First-principles data

According to DFT-LDA, MgCr5Te8 (space group F-43m) has a density of states within about 0.4 eV of the Fermi level of 0.323 states/eV per atom, a spin polarisation near the Fermi level of 68.04 % and a largest spin moment on one atom of 3.502 μB. According to r2SCAN meta-GGA, monoclinic Nb3VPt4Si4 (space group Pm) has a density of states within about 0.4 eV of the Fermi level of 0.530 states/eV per atom, a spin polarisation near the Fermi level of 11.27 % and a largest spin moment on one atom of 1.845 μB.